Simulation summary

1. NiSi2 thermal ALD (surface: Si-terminated NiSi2(111), pulse 1: Ni(iPr-dad)2, pulse 2: SiH2Cl2), doses: 10 Pa for 2 s then 100 Pa for 10 s, with 5 s purges, iPr-dad: 1,4-diisopropyl-1,4-diazabutadiene: a mean-field microkinetic model on rev-vdW-DF2 (worse than guessing on published processes) (remark: this model missed its lab check; growth from the precursor alone may be false; the model has no sink for the precursor's carbon, so any that stays limits growth; some by-products' volatility is assumed; saturation is unsure, as dense layers rebuild the surface; no growth of NiSi2, with solid Si3N4 favoured; that may be false, as this functional puts deposition too far uphill) net Ni growth per cycle (100 °C) 0.00 atoms/nm², net Si growth per cycle (100 °C) 0.00 atoms/nm²
2. thermal ALD of Ni2Si on Ni-terminated δ-Ni2Si(100) (axes b < a < c) from Ni(CH2CHCH2)2, then SiH4, doses: 10 Pa for 2 s then 100 Pa for 10 s, with 5 s purges: a mean-field microkinetic model on RPBE//rev-vdW-DF2 (worse than guessing on published processes) (remark: this model missed its lab check; growth from the precursor alone may be false; the precursor already loosens a ligand as it lands; the model has no sink for the precursor's carbon, so any that stays limits growth; saturation is unsure, as dense layers rebuild the surface; unlimited, CVD-like growth from an endless supply of gas, off the film's composition, with solid C favoured) net Ni growth per cycle (100 °C) 2.8 atoms/nm², net Si growth per cycle (100 °C) 5.7 atoms/nm², net Ni growth per cycle (200 °C) 4.5 atoms/nm², net Si growth per cycle (200 °C) 9.1 atoms/nm², net Ni growth per cycle (300 °C) 71000 atoms/nm², net Si growth per cycle (300 °C) 87000 atoms/nm²
3. thermal atomic layer deposition of NiSi on Ni/Si-terminated NiSi(111) using Ni(Me-amd)2 followed by SiH4, doses: 10 Pa for 2 s then 100 Pa for 10 s, with 5 s purges, Me-amd: N,N'-dimethylacetamidinate: a mean-field microkinetic model on r²SCAN+rVV10//rev-vdW-DF2 (worse than guessing on published processes) (remark: this model missed its lab check; growth from the precursor alone may be false; the precursor already loosens a ligand as it lands; the model has no sink for the precursor's carbon, so any that stays limits growth; saturation is unsure, as dense layers rebuild the surface; unlimited, CVD-like growth from an endless supply of gas, with solid C favoured; the amount may depend on the film's assumed reach) net Ni growth per cycle (400 °C) 2200 atoms/nm², net Si growth per cycle (400 °C) 2500 atoms/nm²